Calculated properties

RPBE-D3//r²SCAN+rVV10 gives ZrCl<sub>4</sub> on GaAs(110) with every top Ga capped by one OH and every top As capped by one H (coverage 0.74 per nm², reacted: split into ZrCl3 (on O) and Cl (on Ga), 1 Zr-Cl bond opened) (remark: not checked against measurements; the surface is metastable, as it has a lower form; other products may be lower) a reactive adsorption energy E<sub>ads</sub> vs. gas-phase adsorbate (more negative = stronger binding) of -1.74 eV. rev-vdW-DF2 gives the band of the C-H stretch of CH bonded to two C and Mo (2 modes per cell) at the reacting site after the step C5H5* → C5H4* + H* (earlier: Cp is adsorbed alone) on pristine Mo(110) (1.1 nm² supercell) (remark: the product may have lower forms) a ⟨d⟩ of the stretching bonds of 1.091 Å.